{"compound": "one Mn atom on free-standing monolayer 1H-MoSe2 with two neighbouring empty Se columns", "method": "r2SCAN+rVV10", "remark": "this method missed its lab check; the path didn't fully converge", "E_TS − E_free atom for penetration through the sheet [eV]": -3.04, "energy of the penetration transition state referenced to bulk Mn [eV]": 0.41, "energy at the top of the pass-through path measured from the adatom state on the pristine monolayer [eV]": -2.16}
{"compound": "one Y atom on free-standing monolayer 1H-MoSe2 with two neighbouring empty Se columns", "method": "rev-vdW-DF2 on r2SCAN+rVV10 geometries", "remark": "the same calculation in r2SCAN+rVV10 missed its lab check; the highest hop lies on one face, not in the crossing", "E_TS − E_free atom for penetration through the sheet [eV]": -5.15, "energy at the top of the pass-through path measured from the adatom state on the pristine monolayer [eV]": -3.11}